substitutional Ni at the Ru site of the Σ5 (210)[001] symmetric tilt grain boundary in CsCl-type RuAl, Ru substitutional site, 1.5 Å off the boundary plane, 1 solute/1.19 nm² by DFT-r2SCAN (remark: not checked against measurements) → segregation energy E$_{seg}$ (zero: solute substituting in bulk RuAl, negative: bound) 0.12 eV
silicon substituted for ruthenium at the coincidence-site-lattice (CSL) interface of RuAl(110) and Ti(0001), 1 solute per 1.26 nm², 10:18 surface unit cell match, twist angle 5.3°, Ti strain -2.2% and -4.2% by RPBE (remark: not checked against measurements; an idealized interface, with no sites tried inside the Ti) → energy change on moving the solute from a substitutional site in bulk RuAl to the most stable segregation site -0.03 eV
tungsten on Ru sites in the RuAl(110) / Ti-terminated TiN(111) coincidence interface, substituting on the most open Ru site, one solute atom per 1.64 nm², matched at 13:21 surface cells, rotated by 11.3°, TiN strained by 1.7% and -1.2% by DFT-r2SCAN (remark: not checked against measurements; an idealized interface, with no sites tried inside the TiN) → segregation energy E$_{seg}$ (zero: solute substituting in bulk RuAl, negative: bound) 0.32 eV
W on an Al site at the metastable structure of the coincident-site interface of RuAl(110) with α-quartz SiO$_{2}$(0001) (O termination), 1.26 nm² of interface per solute atom, surface cell ratio 10:6, relative rotation 0°, residual SiO$_{2}$ strain 1.1% / -1% by RPBE (remark: not checked against measurements; an idealized interface, with no sites tried inside the SiO2; the partner has distorted; the clean interface may be only metastable; the host has moments that may be an artifact; the interface was relaxed in a higher electronic state) → energy change on moving the solute from a substitutional site in bulk RuAl to the most stable segregation site 0.29 eV